## orthorhombic YAu4In (#65)
DFT (LDA) results
remark: doubtful: it includes the strain energy of another functional's geometry
formation energy per atom: -0.38 eV per atom

## monoclinic NiWSe4 (#13), under uniaxial strain of +1.5% in the [100] direction
DFT (r2SCAN) results
cell length a: 5.513 Å
unit cell dimension b: 6.954 Å
c lattice constant: 6.043 Å
theoretical density: 8.007 g/cc
average nearest-neighbor distance: 2.422 Å
minimum distance from Ni to its nearest neighbors: 2.404 Å

## Sr2BiI (Imma)
WC results
harmonic mean of the directional hole effective masses: 0.181 m_e

## hexagonal SiP2O7 (#176), under biaxial strain of +1% in the (0001) plane
WC results
harmonic mean of the directional hole effective masses: 1.800 m_e

## hexagonal NbAuMg (#194)
PET-MAD-S 1.6 (machine-learned potential) results
isotropic shear modulus μ (Hill approximation): 45.58 GPa
E_Hill: 120.7 GPa
elastic tensor component C11: 175.5 GPa
elastic tensor component C12: 83.24 GPa
elastic tensor component C13: 66.21 GPa
elastic tensor component C33: 253.1 GPa

## orthorhombic ordered Ta0.25Nb0.75W0.5Mo1.5 (#71)
DFT (r2SCAN) results
formation energy per atom: -0.09 eV per atom

## triclinic HfTi3CN2 (#1)
MACE-MPA-0 (machine-learned potential) results
V/N: 11.8 Å3/atom

## rhombohedral LiIr2AgO6 (#146)
vdW-DF-cx results
remark: doubtful: it includes the strain energy of another functional's geometry
formation energy per atom: -0.91 eV per atom